Computed values

r2SCAN + SOC gives n-type carriers in PtS₄Sn [#10] (remark: The undoped crystal's own electrons and holes change the coefficient by 10 μV/K or more up to 10¹⁸ per cm³ at 900 K, and the second set's often at heavier doping and lower temperature too. Those values hang on the gap, and on giving electrons and holes the same relaxation time. r2SCAN usually makes a gap too narrow. HSE06 gives these bands a gap of 1.82 eV) a maximum PF/τ at 300 K with a Seebeck coefficient of at least 100 μV/K in magnitude of 18 ×10¹⁰ W/(m K² s).
r2SCAN + SOC predicts that p-type carriers in ordered Ba₀.₅Sr₀.₅As₃ [#8] (remark: The undoped crystal's own electrons and holes change the coefficient by 10 μV/K or more up to 10²⁰ per cm³ at 300 K, up to 10²⁰ at 600 K and up to 10²⁰ at 900 K, and the second set's often at heavier doping and lower temperature too. Those values, of which some even have their sign reversed, hang on the overlap, and on giving electrons and holes the same relaxation time. r2SCAN can close a real gap. HSE06 gives these bands a gap of 0.03 eV) has a maximum power factor divided by relaxation time at 300 K of 2.2 ×10¹⁰ W/(m K² s), a maximum power factor divided by relaxation time at 600 K of 6.0 ×10¹⁰ W/(m K² s) and a maximum power factor divided by relaxation time at 900 K of 8.5 ×10¹⁰ W/(m K² s).
r2SCAN + SOC predicts that n-type carriers in ClHg₂P₃ [#15] has a maximum PF/τ at 300 K with a Seebeck coefficient of at least 100 μV/K in magnitude of 4.6 ×10¹⁰ W/(m K² s) and a maximum PF/τ at 600 K with a Seebeck coefficient of at least 100 μV/K in magnitude of 12 ×10¹⁰ W/(m K² s).
HSE06 + SOC predicts that n-type carriers in Ba₃P₁₄ [#14] has a maximum power factor divided by relaxation time at 300 K of 13 ×10¹⁰ W/(m K² s), a maximum power factor divided by relaxation time at 600 K of 23 ×10¹⁰ W/(m K² s) and a maximum power factor divided by relaxation time at 900 K of 27 ×10¹⁰ W/(m K² s).
r2SCAN + SOC predicts that p-type carriers in BaCdFP [#129] has a maximum power factor divided by relaxation time at 300 K of 18 ×10¹⁰ W/(m K² s), a maximum power factor divided by relaxation time at 600 K of 36 ×10¹⁰ W/(m K² s) and a maximum power factor divided by relaxation time at 900 K of 50 ×10¹⁰ W/(m K² s).
r2SCAN + SOC gives n-type carriers in AgGeNbO₅ [#15] a maximum power factor divided by relaxation time at 300 K of 9.6 ×10¹⁰ W/(m K² s), a maximum power factor divided by relaxation time at 600 K of 26 ×10¹⁰ W/(m K² s) and a maximum power factor divided by relaxation time at 900 K of 40 ×10¹⁰ W/(m K² s).
r2SCAN + SOC gives n-type carriers in Ge₂N₂O [#36] a maximum power factor divided by relaxation time at 300 K of 2.3 ×10¹⁰ W/(m K² s), a maximum power factor divided by relaxation time at 600 K of 6.5 ×10¹⁰ W/(m K² s) and a maximum power factor divided by relaxation time at 900 K of 12 ×10¹⁰ W/(m K² s).
r2SCAN + SOC predicts that n-type carriers in Ga₇S₁₀ [#155] has a maximum power factor divided by relaxation time at 300 K of 12 ×10¹⁰ W/(m K² s), a maximum power factor divided by relaxation time at 600 K of 18 ×10¹⁰ W/(m K² s) and a maximum power factor divided by relaxation time at 900 K of 20 ×10¹⁰ W/(m K² s).
r2SCAN + SOC gives p-type carriers in BaCaOSb₂Sr₂ [#107] (remark: The undoped crystal's own electrons and holes change the coefficient by 10 μV/K or more up to 10¹⁸ per cm³ at 900 K, and the second set's often at heavier doping and lower temperature too. Those values hang on the gap, and on giving electrons and holes the same relaxation time. r2SCAN usually makes a gap too narrow. HSE06 gives these bands a gap of 1.27 eV) a maximum power factor divided by relaxation time at 300 K of 5.0 ×10¹⁰ W/(m K² s), a maximum power factor divided by relaxation time at 600 K of 10 ×10¹⁰ W/(m K² s) and a maximum power factor divided by relaxation time at 900 K of 17 ×10¹⁰ W/(m K² s).
HSE06 + SOC predicts that n-type carriers in BeS₂Zn [#26] has a maximum power factor divided by relaxation time at 300 K of 14 ×10¹⁰ W/(m K² s), a maximum power factor divided by relaxation time at 600 K of 49 ×10¹⁰ W/(m K² s) and a maximum power factor divided by relaxation time at 900 K of 95 ×10¹⁰ W/(m K² s).
HSE06 + SOC predicts that n-type carriers in AgAuF₆Pd [#102] has a maximum power factor divided by relaxation time at 300 K of 10 ×10¹⁰ W/(m K² s), a maximum power factor divided by relaxation time at 600 K of 24 ×10¹⁰ W/(m K² s) and a maximum power factor divided by relaxation time at 900 K of 35 ×10¹⁰ W/(m K² s).
r2SCAN + SOC gives electrons in CsNa3P4O12·4H2O [Imm2] a maximum power factor divided by relaxation time at 300 K of 3.1 ×10¹⁰ W/(m K² s), a maximum power factor divided by relaxation time at 600 K of 8.5 ×10¹⁰ W/(m K² s) and a maximum power factor divided by relaxation time at 900 K of 15 ×10¹⁰ W/(m K² s).
HSE06 + SOC predicts that holes in PbZrO3 [Amm2] has a maximum power factor divided by relaxation time at 300 K of 8.9 ×10¹⁰ W/(m K² s), a maximum power factor divided by relaxation time at 600 K of 28 ×10¹⁰ W/(m K² s) and a maximum power factor divided by relaxation time at 900 K of 52 ×10¹⁰ W/(m K² s).
r2SCAN + SOC gives electrons in K2S3 [Cmc21] a maximum power factor divided by relaxation time at 300 K of 6.8 ×10¹⁰ W/(m K² s), a maximum power factor divided by relaxation time at 600 K of 19 ×10¹⁰ W/(m K² s) and a maximum power factor divided by relaxation time at 900 K of 31 ×10¹⁰ W/(m K² s).
r2SCAN + SOC gives n-type carriers in Be₂MgTe₃ [#9] a maximum power factor divided by relaxation time at 300 K of 7.0 ×10¹⁰ W/(m K² s), a maximum power factor divided by relaxation time at 600 K of 22 ×10¹⁰ W/(m K² s) and a maximum power factor divided by relaxation time at 900 K of 39 ×10¹⁰ W/(m K² s).
HSE06 + SOC gives holes in Bi2WO6 [Pca21] (remark: The holes are so heavy that they may hop rather than move in bands, which the calculation assumes) a maximum power factor divided by relaxation time at 300 K of 12 ×10¹⁰ W/(m K² s), a maximum power factor divided by relaxation time at 600 K of 19 ×10¹⁰ W/(m K² s) and a maximum power factor divided by relaxation time at 900 K of 22 ×10¹⁰ W/(m K² s).
r2SCAN + SOC predicts that electrons in KHgAs [P63/mmc] (remark: The undoped crystal's own electrons and holes change the coefficient by 10 μV/K or more up to 10¹⁹ per cm³ at 300 K, up to 10¹⁹ at 600 K and up to 10²⁰ at 900 K, and the second set's often at heavier doping and lower temperature too. Those values hang on the gap, and on giving electrons and holes the same relaxation time. r2SCAN usually makes a gap too narrow. HSE06 gives these bands a gap of 0.18 eV) has a maximum power factor divided by relaxation time at 300 K of 5.4 ×10¹⁰ W/(m K² s), a maximum power factor divided by relaxation time at 600 K of 15 ×10¹⁰ W/(m K² s) and a maximum power factor divided by relaxation time at 900 K of 20 ×10¹⁰ W/(m K² s).
HSE06 + SOC predicts that holes in Sr3CaF8 [I4/mmm] has a maximum power factor divided by relaxation time at 300 K of 40 ×10¹⁰ W/(m K² s), a maximum power factor divided by relaxation time at 600 K of 51 ×10¹⁰ W/(m K² s) and a maximum power factor divided by relaxation time at 900 K of 52 ×10¹⁰ W/(m K² s).
r2SCAN + SOC gives n-type carriers in F₆PbZr [#67] a maximum power factor divided by relaxation time at 300 K of 18 ×10¹⁰ W/(m K² s), a maximum power factor divided by relaxation time at 600 K of 29 ×10¹⁰ W/(m K² s) and a maximum power factor divided by relaxation time at 900 K of 34 ×10¹⁰ W/(m K² s).
r2SCAN + SOC gives n-type carriers in B₂Ga₂O₇Sr [#155] a maximum power factor divided by relaxation time at 300 K of 3.1 ×10¹⁰ W/(m K² s), a maximum power factor divided by relaxation time at 600 K of 8.6 ×10¹⁰ W/(m K² s) and a maximum power factor divided by relaxation time at 900 K of 15 ×10¹⁰ W/(m K² s).
HSE06 + SOC gives p-type carriers in La₂O₇Ti₂ [#36] a maximum power factor divided by relaxation time at 300 K of 9.0 ×10¹⁰ W/(m K² s), a maximum power factor divided by relaxation time at 600 K of 14 ×10¹⁰ W/(m K² s) and a maximum power factor divided by relaxation time at 900 K of 18 ×10¹⁰ W/(m K² s).
r2SCAN + SOC gives p-type carriers in O₄Pb₂Si [#2] a maximum power factor divided by relaxation time at 300 K of 6.5 ×10¹⁰ W/(m K² s), a maximum power factor divided by relaxation time at 600 K of 11 ×10¹⁰ W/(m K² s) and a maximum power factor divided by relaxation time at 900 K of 12 ×10¹⁰ W/(m K² s).
HSE06 + SOC gives holes in Bi2O2(SO3) [P1] a maximum power factor divided by relaxation time at 300 K of 5.3 ×10¹⁰ W/(m K² s), a maximum power factor divided by relaxation time at 600 K of 15 ×10¹⁰ W/(m K² s) and a maximum power factor divided by relaxation time at 900 K of 26 ×10¹⁰ W/(m K² s).
r2SCAN + SOC gives p-type carriers in Hf₂N₂S [#71] a maximum power factor divided by relaxation time at 300 K of 7.4 ×10¹⁰ W/(m K² s), a maximum power factor divided by relaxation time at 600 K of 18 ×10¹⁰ W/(m K² s) and a maximum power factor divided by relaxation time at 900 K of 27 ×10¹⁰ W/(m K² s).